Simulation summary

We ran TASK on a V_O + NH complex near the a-SiO2/a-InGaZnO4 interface (depth in a-InGaZnO4 = 1.3 Å, relative to interface 1) (remark: one site in one model; shallow levels aren't counted; the passivant doesn't stay bonded at the defect; the defect moves or rebonds away from this site; a more oxidized form may be more stable) and found that its equilibrium trap charge state with EF at Ev of a-InGaZnO4 is 6 e.